DFT results

[HSE06] SnGeSi₂ (No. 122): computed lowest direct bandgap = 1.20 eV, computed band gap including spin-orbit coupling = 0.97 eV, computed SOC-corrected minimum direct gap = 1.12 eV